When triclinic Li4Tl2Al2Se3S5 (#1) is calculated with B1WC (remark: doubtful: it includes the strain energy of another functional's geometry), the enthalpy of mixing ΔH_mix from the I-4 end members Li2TlAlSe4 and Li2TlAlS4 is 3.053 meV atom⁻¹.